## cubic GaP, indium substitutional on gallium, neutral charge state
r2SCAN results
In-P bond length (4 nearest P atoms): 2.50 Å
In–P bond-stretching stiffness for each of the 4 P atoms closest to In: 6.9 eV/Å²